First-principles data

formula; symmetry; case; theory; remark; result
Al₃Y₄Sr₄Ba₄SiO₁₇N₂F; P1; -; r2SCAN; -; mean atomic volume 14.1 A^3/atom
Ni₃Mn₂La; Cmmm; (100) slab; r2SCAN; -; E_surf 1.50 J m⁻²
BaBiBO₆Te; R3; -; r2SCAN; -; magnetization M 0.00 Bohr magnetons per atom
TaCsTeO₆; P4₁22; elements: metals; PBEsol; -; lowest E_f (antisite pair) 0.20 eV
CO₂TeF₆; P-1; (011) slab; r2SCAN+rVV10; -; E_surf 0.12 J m⁻²
ZnCo₂; Cmcm; -; r2SCAN; -; "ρ 8.83 g/cm³; energy relative to competing phases 106 meV per atom; E_coh per atom 3.57 eV atom⁻¹; electronic density of states at the Fermi level N(E_F) 0.80 per eV per atom"
La₅K₇H₂O₁₀; R-3m; (0001) slab; r2SCAN; -; E_surf 0.58 J m⁻²
Cd₈PbAg₁₆Si₇Se₂₄S₈; Cm; -; HSEsol; -; "calculated band gap with SOC 1.11 eV; ρ 5.51 g/cm³; energy relative to competing phases 42 meV per atom"
Th2O2S; P-3m1; (10-12) surface; r2SCAN; -; E_surf 1.03 J m⁻²
ordered TaGa₀.₅Al₀.₅; P4mm; -; r2SCAN; -; "ρ 11.36 g/cm³; energy relative to competing phases 322 meV per atom; E_coh per atom 5.62 eV atom⁻¹; electronic density of states at the Fermi level N(E_F) 0.33 per eV per atom"
CoCsGeO₄; Pna2₁; -; r2SCAN+U; -; calculated E_g 1.73 eV
InLiTe₂; Pna2₁; hydrogen interstitial; r2SCAN; -; "E_b of one added H atom -1.68 eV; relaxation volume Ω_rel of an interstitial hydrogen atom 14.1 Å³; Δμ_tot of the cell upon incorporation of a single H atom 1 Bohr magnetons"
Na₄Sb₂O₅; P1; -; r2SCAN; -; magnetization M 0.00 Bohr magnetons per atom
CdBeSe2; I-42d; -; a search for surface states (r2SCAN+rVV10); may differ on a face or cut of like energy; "calculated energy range of the band gap covered by surface states 0.00 eV; calculated in-gap extent of occupied surface states above the bulk VBM 0.00 eV; calculated band gap narrowing due to unoccupied surface states 0.00 eV"
In₄Pt₂Hf₅; Pnma; (110) slab; r2SCAN; -; electron work function 4.07 eV
TaMoC; P-3m1; -; r2SCAN; -; K_0 278 GPa